Calculated properties

1. monoclinic scandium bismuth selenide (Sc6BiSe3) [P21/m, No. 11], (100) surface plane, 10.0 Å slab: PET-OMat-S (machine-learned potential) surface energy per unit area 0.7 J m-2
2. orthorhombic tin oxide (SnO) [P212121, No. 19], (010) surface plane, 10.9 Å slab: r2SCAN+D3(BJ)-ATM surface energy per unit area 0.6 J m-2